pristine Cu(111), reaction Ru(tmm)(CO)3 → Ru(tmm)(CO)2* + CO* (Ru(tmm)(CO)3 = tricarbonyl(trimethylenemethane)ruthenium) at a full inhibitor layer of 1-octanethiol (bound by OctSH → C8H17S* + ½ H2; 6.1 per nm²), less one molecule per cell,, 1.48 nm² surface unit cell by r²SCAN+rVV10 (remark: an unconfirmed saddle; the inhibitors move aside, over an unknown barrier) -> transition-state Bader charge of the reacting Ru atom 0.68 e, transition-state Bader charge of the reacting C atom 0.75 e
MoO₂Cl₂ on Si(100)-(2×1) bearing an OH–H pair on every dimer in the same-side (non-alternating) arrangement along the row, 0.85 intact molecules per nm² by RPBE-D3//r²SCAN+rVV10 (remark: not checked against measurements; at best metastable, as a reacted form is lower in r2SCAN+rVV10) -> Ead (negative values indicate attraction to the surface) -0.72 eV
the gas-phase oxidative addition Rh(acac) + NH3 → RhH(acac)(NH2), acac: acetylacetonate by PW6B95-D3(BJ)//ωB97X-D3(BJ) (remark: the same calculation in ωB97M-V missed its lab check on activation energies; a ground state's spin is unsure) -> Δ‡H at 298 K (singlet PES, referenced to separated reactants) -6.4 kJ mol⁻¹
gas-phase dissociation Hf(NMe2)(OH)2⁻ → Hf(OH)2 + NMe2⁻ by ωB97M-V//ωB97X-D3(BJ) (remark: not checked against measurements) -> ΔE_diss(0 K) 3.52 eV
ordered Hf₀.₅Zr₀.₅O₂ (Pc, No. 7), O self-interstitial (Oᵢ), polar orthorhombic phase, Hf and Zr in alternate (001) planes, charge -1, spin 1/2, about C1 symmetry, nucleus: O with 1 O at 2.00 Å, 2 Hf at 2.07 to 2.44 Å and 2 Zr at 2.11 to 2.87 Å, part of the defect and with the most spin by PBEsol on HSE06 geometries (remark: this charge is never the stable one) -> a_iso(¹⁷O) -40.9 MHz, electron–nuclear dipolar coupling constant T for ¹⁷O (A∥ = A_iso + 2T) -75.3 MHz, ¹⁷O quadrupole coupling constant -6.62 MHz, net spin within the atom's Voronoi cell 0.472 electrons
non-crystalline In₂O₃, In atom (with a share of the trapped electrons; neighbours O at 2.07, 2.13 and 2.32 Å; nearest metal In at 2.99 Å; 2.37 Å from the defect) at an O vacancy holding one H (charge -1; as H on metal; the missing O was bonded to 3 In; nearest metals In at 2.1 Å, In at 2.4 Å, In at 2.5 Å, In at 3.2 Å and In at 3.6 Å) by r²SCAN ΔSCF (remark: not checked against measurements; a learned potential made the glass; it may ionize in a larger cell; metals trap two of the electrons, and in HSE06 such forms are almost never as stable as charge +1; includes a lasting rearrangement of the glass; without the cell's charged background, about 0.2 eV higher per unit of positive charge) -> In 3d core-level shift (CLS) from the mean In binding energy in the pristine film -0.61 eV
the gas-phase reaction AlH3(OH2) → AlH3 + H2O by ωB97M(2)//PBE0-D3(BJ) (remark: this method missed its lab check) -> bond dissociation enthalpy (BDE) at 298 K 75.4 kJ mol⁻¹
NH₃ adsorbate on chlorinated P2_1/c HfO₂(1̄11), 2.3 terminal and 6.9 bridging Cl nm⁻², 0.76 intact molecules per nm² by r²SCAN+rVV10 -> surface deformation energy 0.70 eV, deformation energy of the adsorbate 0.00 eV, interaction energy between the deformed adsorbate and the deformed surface -1.37 eV, nonlocal dispersion contribution to the adsorption energy -0.17 eV, zero-point energy change upon adsorption (ΔZPE) 0.15 eV, highest normal-mode wavenumber of the adsorbate in the harmonic approximation 3552 cm^-1